DFT results

binary-encounter-Bethe (BEB) theory on Hartree-Fock orbitals with an ωB97M-V threshold predicts that gaseous MnO2Cl (name: chlorodioxomanganese) (remark: not checked against measurements; its ionization threshold is unsure; Hartree-Fock's electronic state may differ from DFT's; a ground state's spin is unsure) has a total electron-impact ionization cross section at 12 eV of 0.0585 Å², a total electron-impact ionization cross section at 15 eV of 0.672 Å², a total electron-impact ionization cross section at 20 eV of 2.17 Å², a total electron-impact ionization cross section at 30 eV of 4.63 Å², a total electron-impact ionization cross section at 50 eV of 6.97 Å² and a total electron-impact ionization cross section at 70 eV of 7.72 Å². r2SCAN-D4//PBE0-D3(BJ) gives the gas-phase reaction cyclo[CH2CHCHCH2CHCHCHCH] → cyclo[CCCH2CHCHCH2CHCH] + H2 (remark: not checked against measurements) a reaction enthalpy at 298 K of 225.8 kJ/mol. DD-r2SCAN gives Al on Ga's site next to a vacancy of O in InGaZnO4 in P2/m (with its cations ordered, on the O site with 1 Ga + 3 In neighbours at a mean 2.15 Å, net spin 1 μB at charge +1 and 0 μB at charge 0, in a metastable form at charge 0) (remark: one charge is never the lowest (negative U); the pair isn't bound at some charges) a mass-weighted displacement ΔQ between the charge states (+1/0) of 3.76 amu^½ Å and a largest displacement of an atom between the charge states (+1/0) of 0.21 Å. HSE06 at r2SCAN's lattice gives a defect pair of a substitutional bismuth dopant and a substitutional boron dopant in diamond cubic Si in Fd-3m (q = 0, C3v) a mean distance from B to 3 Si neighbours (for the defect's B, 64-site cell, one k-point) of 2.066 Å. r2SCAN+rVV10//rev-vdW-DF2 gives SiH$_3$N(CH$_3$)$_2$(ads) → SiH$_2$N(CH$_3$)$_2$(ads) + H(ads) on Si-terminated PtSi(011) (axes b < a < c) (remark: not checked against measurements) a reaction energy (each species adsorbed separately) of -1.25 eV. r2SCAN with HSE06 band edges predicts that Ca on Zr's site in PbZrO3 in Pbam (in the growth that favours it most, with chemical potentials relative to the elements of -5.67 eV for Ca and -9.04 eV for Zr) (remark: not checked against measurements) has a formation energy with Fermi level at valence band top (charge -2) of 3.65 eV and a formation energy with Fermi level in mid gap of -0.20 eV. r²SCAN gives an In atom (bonded to 6 O; 3.74 Å from the defect) at interstitial H (charge +1; as a hydroxyl; nearest metals Zn at 2.5 Å, Zn at 2.5 Å, Zn at 2.5 Å, Zn at 2.6 Å and Zn at 2.7 Å) in amorphous indium zinc oxide with an atomic In:Zn ratio of 1:3 (remark: not checked against measurements; a learned potential made the glass; without the cell's charged background, about 0.2 eV higher per unit of positive charge; with the core hole its sign may differ) an initial-state In 1s binding-energy shift (relative to its element's mean in the defect-free film) of 0.15 eV and an initial-state In 1s binding-energy shift (relative to the same atom without the defect) of 0.09 eV. BEEF-vdW on rev-vdW-DF2 geometries predicts that an ordered monolayer of the thiol C11H24S (R-SH → RS* + ½ H2, R = undecyl) on bare Pt(111) (5 molecules per nm², 1 per cell) (remark: not checked against measurements) has a reaction energy per molecule (from the uncoated surface and the gas, negative if favourable) of -1.53 eV and a work function of the uncoated surface of 5.92 eV. r2SCAN+rVV10 predicts that RuO4 adsorbed on bare C54-phase TiSi$_2$(001) (A = 1.57 nm² per cell) (remark: includes a rearrangement of the surface; the adsorbed molecule has a nearly broken bond; the slab has a lower form) has a change in the cell's dipole moment on adsorption (positive if its positive end points outward) of -0.49 e Å, a change in work function on adsorption of 0.54 eV, a zero-point correction to the adsorption energy of 0.03 eV and a harmonic entropy of adsorption (250 °C, 1 bar) of -185 J/(mol K). GGA-PBEsol gives the Cu monomer on Ru(0001) with a quarter of the first-layer atoms replaced by Ta (remark: the same calculation in r2SCAN+rVV10 missed its lab check on metal adatoms; the added element's arrangement is assumed) an adsorption energy from the free atom (negative if bound) of -3.862 eV. rev-vdW-DF2 gives the reaction Mo((CH3)3CN)2* + O* → Mo(CH3C(CH2)(CH3)N)((CH3)3CN)* + OH* on Mo(110) (remark: this method missed its lab check; a ligand is bound by another atom than usual) an activation barrier from the separately adsorbed reactants of 1.35 eV. LAK on r2SCAN geometries predicts that an O atom (neighbours Ga at 1.83 Å (which has 4 O), Zn at 2.04 Å (4 O), In at 2.20 Å (6 O); 3.07 Å from the defect) at an O vacancy (charge +1; the missing O was bonded to 1 Ga and 2 Zn; nearest metals Ga at 1.8 Å, Zn at 2.0 Å, Zn at 2.3 Å, Ga at 3.2 Å and Ga at 3.5 Å) in amorphous In-Ga-Zn oxide (In:Ga:Zn = 1:4:1) (remark: not checked against measurements; a learned potential made the glass; this form is never the stable one in HSE06) has an isotropic ¹⁷O hyperfine coupling of -28.4 MHz, a principal ¹⁷O hyperfine value (smallest in size) of -22.1 MHz, a principal ¹⁷O hyperfine value (middle in size) of -22.2 MHz and a principal ¹⁷O hyperfine value (largest in size) of -41.0 MHz. GGA-PBEsol gives La-substituted polar orthorhombic Hf$_{0.5}$Zr$_{0.5}$O$_2$ with La on 18.8% of cation sites and 4.69% of the O sites vacant to compensate it (zero external stress, random alloy modelled by one Hf$_{13}$Zr$_{13}$La$_6$O$_{61}$ SQS) a mean static permittivity (at fixed strain) of 26.3, a static permittivity along the long axis a (at fixed strain) of 25.9, a static permittivity along b (at fixed strain) of 26.5 and a static permittivity along the polar axis c (at fixed strain) of 26.6. GGA-PBEsol predicts that Ti substituting for Si at the coincidence interface of C54 TiSi2(001) with Ru(0001) (one antisite atom per 0.79 nm², matched at 1:3 surface cells, rotated by 29.9°, Ru strained by 2% and 1.4%, with a the shortest axis and c the longest) (remark: the same calculation in r2SCAN missed its lab check; an idealized interface, with no sites tried inside the Ru; the conductor would break within itself first) has a Rice-Wang change in the work of separation per antisite atom (negative if embrittling) (antisite atom on the TiSi2 fracture surface) of -0.71 eV. ωB97M-V//r2SCAN+rVV10 predicts that the reaction O-Hf(OEt)3* → O-Hf(OH)(OEt)2* + CH2=CH2 (alkene elimination; following O-H* + Hf(OEt)4 → O-Hf(OEt)3* + EtOH; the grafted Hf is bonded to one O and one OH of the surface) on α-cristobalite SiO$_2$(101) with 4.9 single Si-OH groups per nm² (A = 1.63 nm² per surface cell) (remark: not checked against measurements) has a reaction energy (to the separated products) of 0.85 eV, a reaction energy (to the separated products, at the best site found) of 0.80 eV, a reaction energy (to the adsorbed products, before desorption) of 0.53 eV and a desorption energy of the gaseous product of 0.32 eV. rev-vdW-DF2 gives cyclo[CCCHCHCH]* → CHCHCHCC* on Al-terminated RuAl(100) (remark: this method missed its lab check) an activation barrier from the adsorbed reactant of 1.80 eV.